Crystal  Space group  Theory  V/N [Å³/atom]
Ca2LaO6Ta  No. 12  SevenNet-0 (machine-learned potential)  14.6